According to HSE06, tetragonal RbTlSnBr4 (No. 107) has a calculated band gap of 1.5 eV.